Calculated properties

Formula, Symmetry, Theory, Remark, Result
Pm-3m NiAl(110) on Pm-3m HfRu(110), -, r2SCAN+rVV10, -, work of separation 3.80 J/m²; shortest distance across 2.60 Å; contact potential 0.337 eV
MoC(10-10) [P-6m2] on top of Zn₂SnO₄(010) [Imma] [spinel (110)], -, r2SCAN+rVV10, -, shortest distance across 1.37 Å; interface dipole 0.876 eV
BaTiO₃(100) [P4mm] on top of Gd₃BiO₃(100) [C2/m], -, r2SCAN+rVV10, -, shortest distance across 1.94 Å
GaSe(0001) [P-6m2]/MgAl₂Se₄(0001) [R-3m] heterostructure, -, r2SCAN+rVV10 with HSE06 band edges, -, valence offset (film less substrate) -0.0679 eV; conduction offset (film less substrate) -0.246 eV
MgB₄(101) [Pnma] on top of BP(110) [F-43m], -, r2SCAN+rVV10, -, work of separation 2.05 J/m²; shortest distance across 1.74 Å; interface dipole -1.78 eV
Mo(111) [Im-3m] on top of Sb₂Te(0001) [P-3m1], -, r2SCAN+rVV10, -, work of separation 2.68 J/m²; shortest distance across 2.74 Å; contact potential -0.339 eV
BiOI(001) [P4/nmm] on top of Ta₃N₅(001) [Cmcm], -, r2SCAN+rVV10, -, work of separation 0.365 J/m²; shortest distance across 3.17 Å; interface dipole -0.448 eV
WP₂(021) [Cmc2₁] on top of MgH₂(110) [P4₂/mnm], -, r2SCAN+rVV10, -, shortest distance across 1.42 Å; interface dipole 1.76 eV
Au(110) [Fm-3m] on top of HfS₃(001) [P2₁/m], -, r2SCAN+rVV10, -, shortest distance across 2.56 Å; interface dipole 0.325 eV
ZrSiS(001) [P4/nmm] on top of Cu₃Al(001) [Pmmn], -, r2SCAN+rVV10, -, work of separation 1.03 J/m²; shortest distance across 2.31 Å; contact potential 0.108 eV
TbMnSi₂, Cmcm, r2SCAN, -, energy of formation -0.66 eV per atom
P21/m HfSe3(001) on F-43m CdTe(110), -, r2SCAN+rVV10 with HSE06 band edges, -, valence offset (film less substrate) -0.299 eV; conduction offset (film less substrate) -0.764 eV
BaTiO₃(110) [P4mm]/Sr₃As₄(010) [Fdd2] heterostructure, -, r2SCAN+rVV10 with HSE06 band edges, -, valence offset (film less substrate) -3.04 eV; conduction offset (film less substrate) -0.889 eV
Si/Ge0.96875Sn0.03125 on Si0.25Ge0.75(001), -, HSE06 + SOC, -, electron barrier from the first layer into the second 0.687 eV; hole barrier from the first layer into the second -0.723 eV; theoretical first layer's gap 0.627 eV; theoretical second layer's gap 0.591 eV
AlSb/In0.125Ga0.875Sb on In0.125Ga0.875Sb(001), -, HSE06 + SOC, -, electron barrier from the first layer into the second -0.644 eV; hole barrier from the first layer into the second -0.477 eV; theoretical first layer's gap 1.54 eV; theoretical second layer's gap 0.416 eV
Ca₂AsI(10-14) [R-3m] on top of CdZnTe₂(001) [P-4m2] [zincblende (100)], -, r2SCAN+rVV10, -, work of separation 0.887 J/m²; shortest distance across 2.44 Å; interface dipole -1.26 eV
Ti₅CN₄, R-3m, r2SCAN, -, energy of formation -1.76 eV per atom
TiS₂ contact to monolayer InSe, -, r2SCAN+rVV10 with HSE06 band edges, "this method failed a lab check: a barrier's change between two contacts, against spectra", electron barrier 1.71 eV; hole barrier 0.701 eV
Fm-3m Al(100) on Fm-3m NdN(100), -, r2SCAN+rVV10, this method failed a lab check: work of separation, work of separation 1.02 J/m²
"P21/c Pd7Se2(001) on Fm-3m Cu(110), fit 3", -, r2SCAN+rVV10, -, work of separation 2.98 J/m²; shortest distance across 2.39 Å; contact potential 0.314 eV
Pd(111)–Ta₂O₅(111) (B-type pentoxide structure) interface, -, r2SCAN+rVV10, -, spacing 1.87 Å
Fm-3m YB12(100) on Fm-3m Cu(100), -, r2SCAN+rVV10, -, work of separation 3.03 J/m²; shortest distance across 2.03 Å; contact potential 0.631 eV
MoO₃/HfSSe vdW heterojunction, -, HSE06 with r2SCAN's spin-orbit shift, "unreliable, as it has next to no gap", theoretical lower sheet's gap 1.41 eV; theoretical upper sheet's gap 3.04 eV
TiN(100) [Fm-3m] on top of RbHoS₂(10-14) [R-3m], -, r2SCAN+rVV10, this method failed a lab check: work of separation, work of separation 0.730 J/m²